We ran r²SCAN, of the electrons alone, at long wavelengths on FrLaO2 (francium lanthanum oxide) (space group P63/mmc) and found that its optical refractive index is 2.011 and its linear birefringence is 0.076.

When RbVTeO6 (space group P1) is calculated with r²SCAN, of the electrons alone, at long wavelengths, the optical refractive index is 2.181 and the linear birefringence is 0.155.

We ran r²SCAN, of the electrons alone, at long wavelengths on PbCl2 (space group Fm-3m) and found that its optical refractive index is 2.062 and its linear birefringence is 0.000. Experiment gives PbCl2 (Pnma) a refractive index of 2.199 (298 K).

We ran r²SCAN, of the electrons alone, at long wavelengths on Li2PbSnS4 (lithium lead tin sulfide) (space group I-42m) and found that its optical refractive index is 2.600 and its linear birefringence is 0.076.

When Li2ZrF6 (space group P21/c) is calculated with r²SCAN, of the electrons alone, at long wavelengths, the optical refractive index is 1.528 and the linear birefringence is 0.036.

When LuGeF7 (space group P21/c) is calculated with r²SCAN, of the electrons alone, at long wavelengths, the optical refractive index is 1.495 and the linear birefringence is 0.007.

When K2NiP2 (potassium nickel phosphide) (space group Cmcm) is calculated with r²SCAN, of the electrons alone, at long wavelengths, the optical refractive index is 2.697 and the linear birefringence is 0.915.

When TlBiS2 (space group P63/mmc) is calculated with r²SCAN, of the electrons alone, at long wavelengths, the optical refractive index is 3.496 and the linear birefringence is 0.038.

We ran r²SCAN, of the electrons alone, at long wavelengths on Sb2(AsO4)(PO4) (space group Pm) and found that its optical refractive index is 1.891 and its linear birefringence is 0.224.

When Ga2GeO5 (space group C2/m) is calculated with r²SCAN, of the electrons alone, at long wavelengths, the optical refractive index is 1.841 and the linear birefringence is 0.135.

When YPTe (space group Pnma) is calculated with r²SCAN, of the electrons alone, at long wavelengths, the optical refractive index is 3.839 and the linear birefringence is 0.294.

When Na2CdSnS4 (space group I-42m) is calculated with r²SCAN, of the electrons alone, at long wavelengths, the optical refractive index is 2.028 and the linear birefringence is 0.188.